formula  case  functional  remark  Rice-Wang change in the work of separation per solute atom (negative if embrittling) (solute at its most stable site on either fracture surface) [eV]
Ru at the Σ13 (320)[001] symmetric tilt grain boundary in fcc Cu  Γ = 1/0.69 atoms/nm²  RPBE  only its sign in r2SCAN was checked against measurements  -0.04